Simulation summary

hydrolysis of the Ge–H bond of GeH3-H in water, 3 further explicit waters, in pure water, direct path with no adduct
functional: ωB97M-V/SMD//B3LYP-D4
remark: this method missed its lab check; ωB97M-V's barriers for Ge and SiGe are far above those from measured etch rates
Gibbs energy barrier at 25 °C (largest rise from the reactants or any minimum reached first): 187.8 kJ/mol
log10 of the Eyring rate per bond in s⁻¹ (25 °C, in pure water): -20.1

orthorhombic TaReSi (space group Ima2, #46), r2SCAN structure, axes c < a < b
functional: DFT-HSE06
product ρλ of resistivity and mean free path (constant mean free path, along a): 55.0 ×10⁻¹⁶ Ω m²
product ρλ of resistivity and mean free path (constant mean free path, along b): 45.8 ×10⁻¹⁶ Ω m²
product ρλ of resistivity and mean free path (constant mean free path, along c): 75.3 ×10⁻¹⁶ Ω m²
product ρλ of resistivity and mean free path (constant mean free path, from the conductivity's mean over directions): 56.3 ×10⁻¹⁶ Ω m²

reactant complex of the gas-phase ligand exchange RuCp2 + AlCl3 → RuCpCl + AlCpCl2, singlet
functional: r2SCAN-D4//ωB97X-D3(BJ)
remark: not checked against measurements
enthalpy at 298 K relative to the separated reactants: -64.0 kJ/mol

B-Ta2O5 (space group C2/c), Er on Ta's site
functional: DFT-r2SCAN
unpaired electrons outside 4f shells (charge 0): 0.0
unpaired electrons outside 4f shells (charge -1): 1
unpaired electrons outside 4f shells (charge -2): 0.0

180° polarization domain wall on (10-10) in wurtzite-structure CuI, the zigzag inversion boundary IDB*, at -3% biaxial strain across the polar axis
functional: r2SCAN+rVV10
remark: not checked against measurements; a lower form on the path isn't counted
barrier for the whole wall to move one step: 159.6 mJ/m²
field that removes the barrier for the whole wall to move at 0 K: 39 MV/cm

interstitial H in a stack of monoclinic HfO2(010) between Mo(110) electrodes with 5.6 more O per nm², 7.8 Å from the electrode's outer plane at interface 1, in the monoclinic HfO2, 9.4×10¹³ per cm²
functional: DFT-r2SCAN
remark: one site in one model; only one void was searched; not checked against measurements
formation energy at the electrode's Fermi level (against H2 molecules): 1.34 eV

the aqueous cleavage of the Si-O bond of Si(CH3)3-OSi(OH)3 (a cluster model of a silylated oxide or low-k film) by NH3, 3 further explicit waters, etchant at 1 mol/L, direct path with no adduct
functional: PBE0-D3(BJ)/SMD//B3LYP-D4
remark: this method missed its lab check; the change with temperature is unreliable
log10 of the Eyring rate per bond in s⁻¹ (80 °C, 1 mol/L of etchant): -4.8

SiF2I* -> SiFI* + F* on RhSi(011) with the MnP structure, Si-terminated, in the b < a < c setting
functional: harmonic transition-state theory on RPBE//rev-vdW-DF2
log10 of the forward rate constant in s⁻¹ (200 °C): 8.3
log10 of the forward rate constant in s⁻¹ (300 °C): 9.0
log10 of the forward rate constant in s⁻¹ (400 °C): 9.5
log10 of the backward rate constant in s⁻¹ (300 °C, per site at unit coverages): 5.1

α-quartz SiO2 (space group P3221), C on Si's site next to a vacancy of Si, charge -4, C1 symmetry, atom: the defect's C, with 3 O as neighbours
functional: DFT-r2SCAN
remark: the structure may be metastable in r2SCAN
single-atom (Einstein) wavenumber (stiffest axis, with all other atoms held): 1467 cm-1
single-atom (Einstein) wavenumber (middle axis, with all other atoms held): 1069 cm-1
single-atom (Einstein) wavenumber (softest axis, with all other atoms held): 632 cm-1

wz-GaN:Zn,Ti with 25% Zn and 25% Ti as percentages of all cation sites, stress-free, one quasi-random Ga24Zn12Ti12N48 cell, lowest unconstrained path found for polarization reversal in 48 formula units
functional: HSE06 on r2SCAN+rVV10 geometries
calculated band gap (at the transition state): 2.36 eV

free-standing graphene with a single C vacancy, at 6% biaxial tension, in a periodic sheet of 71 atoms
functional: r2SCAN+rVV10
work function: 4.76 eV

hydroxylated α-Al2O3 (0001) facet with bridge-bonded OH at a surface concentration of 15.3/nm², Cl atom (in Cl3Hf; bonded to Hf; accepting an H bond from O; Cl-Hf 2.40 Å; one of 2 alike) of the adsorbed product of the step O-H* + HfCl4 → O-HfCl3* + HCl, coverage 0.73 per nm²
functional: HSE06 ΔSCF on r2SCAN+rVV10 geometries
remark: not checked against measurements; the product may have lower forms
core-level Cl 2p3/2 binding-energy shift (relative to Cl bonded to Hf in gaseous HfCl4): -3.29 eV

individual H atom on an uncovered AlN(10-10) substrate
functional: HSE06//r2SCAN+rVV10
remark: the same calculation in r2SCAN+rVV10 missed its lab check on barriers
hopping diffusion barrier in the easiest direction: 1.736 eV
hopping diffusion barrier in the second easiest direction: 2.132 eV

the reaction Mo((CH3)3CN)2(C2H5)Cl* + H* → Mo((CH3)3CN)2Cl* + C2H6* on Mo(110)
functional: RPBE//rev-vdW-DF2
remark: this method puts whole depositions too far uphill; a bond is so stretched that an adsorbate may be little more than its pieces
reaction energy (each species adsorbed separately): 0.00 eV

interstitial C solute at the asymmetric grain boundary in MnP-type NiSi with boundary planes (2 -3 5) and (-1 0 -1) and misorientation angle 104°, site ranked 3 of 147 from the most stable by a learned potential, 0.79 solute atoms per nm²
functional: DFT-r2SCAN
remark: may depend on the cell's size
shortest C-Si distance: 1.96 Å
Bader charge of the C solute: -2.24 e
Voronoi volume of the C solute: 10.3 Å³

m-ZrO2(-111) hydroxylated with 4.5 bridging OH nm⁻², reaction O-H* + Ru(tmm)(CO)3 → O-Ru(CO)3(tmm·H)* (Ru(tmm)(CO)3 = tricarbonyl(trimethylenemethane)ruthenium) at a full inhibitor layer of aniline (bound by aniline + OH* → C6H6N* + H2O; 2.3 per nm²), less one molecule per cell,, 1.33 nm² cell, gas at 10 Pa
functional: transition-state theory on r2SCAN+rVV10
remark: not checked against measurements; other bonds change too; the product can fall back, so it assumes a further step that takes 1 s; with estimated vibrations
log10 of the net rate per site in s⁻¹, ignoring competing reactions (150 °C): -11.3
log10 of the net rate per site in s⁻¹, ignoring competing reactions (250 °C): -11.7
log10 of the net rate per site in s⁻¹, ignoring competing reactions (350 °C): -12.0